Computed values

Within r2SCAN+U, Mg₂InWO₆ (space group P1) is found to have a K/μ of 2.10, a longitudinal speed of sound of 6.44 km s⁻¹, a vt of 3.48 km s⁻¹, a mean sound velocity vm of 3.88 km s⁻¹, a T_Debye of 517 K and a minimal lattice thermal conductivity (k_min) of 1.5 W/(m·K).
AgTa₄Te₈ (space group R-3m) was studied in r2SCAN+rVV10, where its 4d-projected electron count per Ag site in the occupied bands equals 9.9, its centre of gravity of the occupied Ag 4d states with respect to the Fermi energy equals -4.68 eV, its 5d-projected electron count per Ta site in the occupied bands equals 4.1, its centre of gravity of the occupied Ta 5d states with respect to the Fermi energy equals -2.78 eV, its 5s-projected electron count per Te site in the occupied bands equals 1.8 and its centre of gravity of the occupied Te 5s states with respect to the Fermi energy equals -11.86 eV.
Within DFT-HSE06, YH₃ (space group P-3c1) is found to have a calculated band-gap energy of 0.37 eV. In experiments on it, the band gap is 2.45 eV.
Within r2SCAN shifted to the HSE06 gap with spin–orbit coupling, TlY(SO4)2 (space group P-3m1) is found to have a photon energy hν at the 1 per micron onset of direct absorption of 6.57 eV, a calculated onset–gap separation (E_onset − E_gap) of 0.24 eV, a photon energy hν at the 10 per micron onset of direct absorption of 6.86 eV, a linear absorption coefficient (direct transitions, 589 nm) of 0.00 per μm and a photovoltaic efficiency limit of a 0.5 μm film from direct optical transitions of 0.0 %.
Mn₆RuIr (space group P4/m) was studied in DFT-r2SCAN, where its real dielectric function ε1(633 nm) equals 6.5 and its imaginary dielectric function ε2(633 nm) equals 31.
CrCoP₂ (space group P2₁/m) was studied in DFT-r2SCAN, where its modulus of the cobalt nuclear quadrupole coupling e²Qq/h equals 11.9 MHz and its highest pure quadrupole resonance frequency of cobalt equals 2.54 MHz.
Within DFT-r2SCAN, Ba₆Ag₅Ga (space group Immm) is found to have a real dielectric function ε1(633 nm) of 1.4 and an imaginary dielectric function ε2(633 nm) of 5.8.
Tl₃V₂Br₉ (space group P6₃/mmc) was studied in r2SCAN+U+rVV10, where its magnetic moment equals 0.00 μB/atom.
Y₃Mg₂RhPt₂Zn (space group Amm2) was studied in DFT-r2SCAN, where its Vzz(Mg) equals -0.81 ×10²¹ V/m², its asymmetry parameter of the electric field gradient at Mg equals 0.27, its modulus of the magnesium nuclear quadrupole coupling e²Qq/h equals 3.90 MHz, its highest pure quadrupole resonance frequency of magnesium equals 1.15 MHz, its Vzz(Rh) equals -7.44 ×10²¹ V/m² and its asymmetry parameter of the electric field gradient at Rh equals 0.77.
Within DFT-r2SCAN, Sc6GeAs2S3 (space group C2/m) is found to have a real dielectric function ε1(633 nm) of 6.3 and an imaginary dielectric function ε2(633 nm) of 9.8.
Ca₂Pd₄Si₃ (space group Cmce) was studied in DFT-r2SCAN, where its resistivity × MFP, worst axis equals 18.0 ×10⁻¹⁶ Ω m².
Sc₆AsTe₃S₂ (space group C2/m) was studied in DFT-r2SCAN, where its mean interband ε″ (800–2500 nm) equals 15.